Simulation summary

The ligand transfer O* + SOCl2 → O-SOCl* + Cl*, which hands Cl to a top Ni atom (originally bonded to 5 O) on bare (100) facet of NiO (1.38 nm² cell) was studied in HSE06-D3(BJ)//r2SCAN+rVV10 (remark: not checked against measurements; a higher saddle may lie on the way; a surface atom is also pulled from its site; the saddle covers only a later part of the step; the saddle may be that of another motion), where its activation barrier relative to the adsorbed state equals 0.83 eV.
Within r2SCAN+rVV10, the etch step H(g) → H (on the site's neighbour Si), with the surface's Si-Si parted (the first reaction of H• near the Ge-Si back bond of (*Ge)(*Si)(*SiCl)GeCl) on Si0.5Ge0.5(100)-2×1 with one Cl saturating the dangling bond of each dimer atom (near the site: one Si that starts bonded to Si at 2.35, Si at 2.37, Si at 2.38 and Ge at 2.41 Å, 1.22 nm² cell) (remark: one random arrangement of the alloy; the saddle may be that of another motion) is found to have an outward dipole moment of the cell at the TS relative to the unreacted surface of -0.01 e Å, a TS Hirshfeld charge (reacting Si atom) of -0.01 e and a TS Hirshfeld charge (reacting H atom) of -0.03 e.
Within HSE06, Bi on Si's site next to Pt on Si's site in diamond cubic Si (Fd-3m) (net spin 0 μB at charge +1 and 1 μB at charge 0) (remark: the spin is unsure; such values missed their lab check) is found to have a ΔE_rel at q = +1, initial geometry q = 0 of 0.22 eV, a Huang–Rhys factor in charge state +1, starting from the geometry of charge state 0 of 18, an effective vibrational quantum ħΩ at charge +1 along the generalized coordinate Q between charge states +1 and 0 of 12 meV, a ΔE_rel at q = 0, initial geometry q = +1 of 0.19 eV, a Huang–Rhys factor in charge state 0, starting from the geometry of charge state +1 of 16 and an effective vibrational quantum ħΩ at charge 0 along the generalized coordinate Q between charge states +1 and 0 of 12 meV.
SiCH3(ads) on TaSi2(10-12) with Si termination and a precoverage of 11.8 Si/nm² (1.53 nm² cell) was studied in optB88-vdW//rev-vdW-DF2 (remark: the same calculation in rev-vdW-DF2 missed its lab check on clean surfaces; the surface itself rearranges), where its E_form (ref. CH4(g), SiH4(g), H2(g)) equals -0.11 eV and its E_ads − E_ads(clean surface), positive if weaker equals 0.31 eV.
diffusion of the interstitial C along the coincidence interface of C54 TiSi2(001) with Si-terminated 3C-SiC(111) (matched at 3:7 surface cells, rotated by 10.7°, SiC strained by 1.6% and 1%, with a the shortest axis and c the longest) was studied in RPBE (remark: the same calculation in r2SCAN missed its lab check; an idealized interface), where its segregation energy referenced to the identical defect in bulk TiSi2 (negative values favor segregation) equals -1.79 eV.
Within r2SCAN+rVV10, one triplet O2 molecule in La2Si2O7 glass (at one cell's lowest site, centred 2.81 Å from the nearest atom of the undisturbed glass, closest contact O to O 2.65 Å) (remark: not checked against measurements; a learned potential made the glass; the search can miss sites where the gas takes an electron or reacts) is found to have an incorporation energy E_inc (free-gas reference, negative means bound) of -0.27 eV and a vibrational zero-point contribution to the solution energy E_sol of 0.03 eV.
Zinc replacing gallium complexed with a vacancy on the gallium sublattice in GaN (charge -1, spin 3/2, about C1 symmetry, nucleus: N with 3 Ga at 1.93 Å, 3.6 Å from the atom with the most spin) was studied in r2SCAN on HSE06 geometries (remark: in a test radical the isotropic part was over 25% off the all-electron value), where its a_iso(¹⁴N) equals 19.4 MHz and its ¹⁴N anisotropic hyperfine constant b (A∥ = a + 2b) equals 12.0 MHz.
Co(tmeda)Cl2 adsorbed on Co/Si-terminated CoSi(100) precovered with 2.6 N(CH3)2 per nm² (1.56 nm² cell, tmeda: tetramethylethylenediamine) was studied in optB88-vdW//rev-vdW-DF2 (remark: the same calculation in rev-vdW-DF2 missed its lab check on clean surfaces; an adsorbed state may be short-lived), where its binding energy to the surface (negative if bound) equals -2.29 eV and its E_ads − E_ads(clean surface), positive if weaker equals 1.37 eV.